Calculated properties

r²SCAN run on W substituting for Ti at the (131) twin boundary in C54 TiSi2, substituting for Ti 3.2 Å from the boundary plane, one solute atom per 0.73 nm², with a the shortest axis and c the longest (remark: not checked against measurements) finished: segregation energy relative to a substitutional site in bulk TiSi2 (negative = favorable segregation) = 0.20 eV